DFT results

Compound & Symmetry & Method & Remark & E$_{mix}$ (ref. ZnScAlO$_{4}$ and ZnInAlO$_{4}$, both Imma) [meV atom⁻¹] \\
\hline
monoclinic Zn$_{2}$ScInAl$_{2}$O$_{8}$ & C2/m, #12 & DFT (LDA) & doubtful: it includes the strain energy of another functional's geometry & 6.893 \\